Q: What does LAK on r²SCAN geometries give for an O atom (bonded to 4 In; 3.00 Å from the defect) at interstitial H (charge -1; as H on metal; nearest metals In at 1.8 Å, In at 1.9 Å, In at 2.8 Å, In at 2.9 Å and In at 3.5 Å) in amorphous In2O3 (remark: such values missed their lab check; a learned potential made the glass; usually not the lowest form at this charge)?
A: The quadrupole coupling C_Q of ¹⁷O is -2.56 MHz.